First-principles data

- clean W(110) surface, reaction AlEt3 → C6H14Al* + H* (by C-H scission; AlEt3 = triethylaluminium) at a full inhibitor layer of (dimethylamino)trimethylsilane (bound by SiMe3(NMe2) → SiC5H14N* + ½ H2; 2.0 per nm²), 1.48 nm² surface unit cell: r²SCAN+rVV10 Bader charge of the reacting W atom at the transition state 0.34 e, Bader charge of the reacting C atom at the transition state -0.83 e, Bader charge of the reacting H atom at the transition state -0.26 e